First-principles data

formula, symmetry, method, remark, result
Ru4Ge3Si, "R3, No. 146", GGA-PBE, -, lattice constant a 6.899 Å; lattice constant c 8.330 Å; density 9.435 g/cm³; mean distance to the nearest neighbour 2.442 Å
FeMn2SnO6, "R3, No. 146", BLYP, not the ground state, volume 11.5 Å³ per atom